At the r2SCAN+rVV10 level, H-covered GaAs(110) at a coverage of 17.7 H atoms/nm², starting from the clean surface (1.35 nm^2 surface supercell) (remark: a rebuilt layer, which a real surface needn't reach; from a provisional projection) shows a mean ICOHP of the intact back bonds to As before the modification (surface Ga bonded to 1 H of the added atoms) of -5.17 eV and a mean ICOHP of the intact back bonds to As after the modification (surface Ga bonded to 1 H of the added atoms) of -4.87 eV.
At the r2SCAN+rVV10 level, initially bare In0.5Ga0.5As(110), after adsorbing 16.5 Cl per nm² (1.46 nm² cell) (remark: a rebuilt layer, which a real surface needn't reach; from a provisional projection; the alloy is an ordered stand-in) shows a mean ICOHP of the intact back bonds to As before the modification (surface In bonded to 2 Cl of the added atoms) of -4.36 eV and a mean ICOHP of the intact back bonds to As after the modification (surface In bonded to 2 Cl of the added atoms) of -4.04 eV.